Cr4Re [I4/m], (310) surface | RPBE | RPBE adsorption energy of H: -0.77 eV | energy of adsorption of OH (GGA-RPBE): -1.39 eV | energy of adsorption of H minus that of OH using the Hammer–Hansen–Nørskov revised PBE (RPBE) functional: 0.62 eV
La4TaN5 [I4] | DFT (r2SCAN) | density: 7.97 g/cm³ | formation energy ΔEcp relative to the most competing phases: 29 meV per atom | E_coh per atom: 6.25 eV/atom | density of states at the Fermi energy: 0.32 per eV per atom
La7LuTa8O8N16 [Cm], (120) surface | DFT (r2SCAN) (remark: may be polar) | specific surface energy: 1.6 J/m^2
Sr2Pd10H [Cmm2] | DFT (r2SCAN) | volume per atom: 17 A^3/atom